DFT results

At the SOGGA level, MgSiO₃ ilmenite (+1.5% uniaxial strain along [0001]) shows an energy relative to the unstrained cell of 1.840 meV/atom and a uniaxial stress, positive in tension of 4.851 GPa. At the PBEsol level, 2H delafossite AgAlO₂ (+2.25% uniaxial strain along [1-100], other dimensions held) shows an energy relative to the unstrained cell of 4.628 meV/atom and a uniaxial stress, positive in tension of 6.282 GPa. According to PET-OMat-S (machine-learned potential), beta-Si₃N₄ (+1% uniaxial strain along [0001]) has an energy relative to the unstrained cell of 1.536 meV/atom and a uniaxial stress, positive in tension of 4.585 GPa. At the GFN1-xTB (tight binding) level, InB₃N₄ [P-43m] (-1% biaxial strain in the (111) plane) shows an energy relative to the unstrained cell of 2.497 meV/atom and a mean in-plane stress, positive in tension of -4.979 GPa. At the r²SCAN+D4 level, Cs₂AgAs [Cmcm] (+3% biaxial strain in the (001) plane) shows an energy relative to the unstrained cell of 6.429 meV/atom and a mean in-plane stress, positive in tension of 0.887 GPa. At the PET-OMat-S (machine-learned potential) level, Li3TaSe2Te2 [Cmm2] (-0.75% uniaxial strain along [010]) shows an energy relative to the unstrained cell of 0.074 meV/atom and a uniaxial stress, positive in tension of -0.089 GPa. According to PBEsol, SrCaY₂Au₄Zn₄ [C2/m] (-2.4% biaxial strain in the (001) plane) has an energy relative to the unstrained cell of 7.725 meV/atom and a mean in-plane stress, positive in tension of -2.416 GPa. At the PET-OMAD-S+D3(BJ) (machine-learned potential) level, Sc₂InGaN₄ [P2/m] (+2.4% biaxial strain in the (001) plane, other dimensions held) shows an energy relative to the unstrained cell of 18.80 meV/atom and a mean in-plane stress, positive in tension of 10.99 GPa. At the PBEsol level, CdSnGeZnO₄ [Pm] (+3% shear strain between [010] and [001]) shows an energy relative to the unstrained cell of 1.058 meV/atom and a shear stress of 0.802 GPa. At the OFR2 level, AlB₂P₃ [P3m1] (+1.5% uniaxial strain along [0001], other dimensions held) shows an energy relative to the unstrained cell of 2.954 meV/atom and a uniaxial stress, positive in tension of 4.591 GPa. At the r2SCAN level, CuSi2P3 [Imm2] (-3% biaxial strain in the (100) plane) shows an energy relative to the unstrained cell of 22.81 meV/atom and a mean in-plane stress, positive in tension of -6.905 GPa. At the MACE-MPA-0+D3(BJ) (machine-learned potential) level, α-B [R-3m] (+1.2% biaxial strain in the (0001) plane) shows an energy relative to the unstrained cell of 3.012 meV/atom and a mean in-plane stress, positive in tension of 5.726 GPa. At the r2SCAN level, Ca₂AuBi [Fm-3m] (-0.75% biaxial strain in the (001) plane) shows an energy relative to the unstrained cell of 1.078 meV/atom and a mean in-plane stress, positive in tension of -0.854 GPa. According to PBEsol, InAl3P2As2 [Amm2] (+2.4% uniaxial strain along [100]) has an energy relative to the unstrained cell of 4.057 meV/atom and a uniaxial stress, positive in tension of 2.369 GPa. At the PET-OMAD-S (machine-learned potential) level, GaAl₂BN₄ [I-42m] (-1% biaxial strain in the (001) plane) shows an energy relative to the unstrained cell of 2.179 meV/atom and a mean in-plane stress, positive in tension of -3.727 GPa. According to MACE-MPA-0 (machine-learned potential), LiNbO3-type MgTiO3 [R3c] (-1% biaxial strain in the (10-10) plane) has an energy relative to the unstrained cell of 1.839 meV/atom and a mean in-plane stress, positive in tension of -2.813 GPa. At the r2SCAN level, LaAgCdSb2 [P3m1] (+3% shear strain between [11-20] and [1-100]) shows an energy relative to the unstrained cell of 2.551 meV/atom and a shear stress of 0.944 GPa. According to SevenNet-l3i5 (machine-learned potential), ZrGeO₄ [Cmmm] (-2.25% uniaxial strain along [100]) has an energy relative to the unstrained cell of 5.589 meV/atom and a uniaxial stress, positive in tension of -6.865 GPa. At the mBEEF level, LuScAu2O6 [P2/m] (+4.5% biaxial strain in the (100) plane, other dimensions held) shows an energy relative to the unstrained cell of 56.05 meV/atom and a mean in-plane stress, positive in tension of 14.15 GPa. At the PET-OMat-S (machine-learned potential) level, Mg₄CdZnO₆ [P-3m1] (-2.4% uniaxial strain along [0001], other dimensions held) shows an energy relative to the unstrained cell of 5.466 meV/atom and a uniaxial stress, positive in tension of -7.178 GPa. According to PBEsol, SC16 GaAs (+3% uniaxial strain along [001], other dimensions held) has an energy relative to the unstrained cell of 6.852 meV/atom and a uniaxial stress, positive in tension of 3.468 GPa. According to LDA, NbAs [I4₁md] (+1.8% shear strain between [100] and [001]) has an energy relative to the unstrained cell of 1.259 meV/atom and a shear stress of 1.506 GPa. According to r2SCAN, SrRu₂O₆ [P-31m] (+2.25% shear strain between [1-100] and [0001]) has an energy relative to the unstrained cell of 0.835 meV/atom and a shear stress of 0.878 GPa. According to r²SCAN+SOC, KNaBa2Br6 [R3] (+0.75% biaxial strain in the (0001) plane) has an energy relative to the unstrained cell of 0.297 meV/atom and a mean in-plane stress, positive in tension of 0.161 GPa.